Calculated properties

rev-vdW-DF2 run on CH3C(CH2)CH2 adsorbed on Ru(0001) finished: minimum adsorbate–surface C–Ru distance = 2.13 Å, carbon–hydrogen bond length in the adsorbate = 1.14 Å, longest intra-adsorbate C-C bond length = 1.50 Å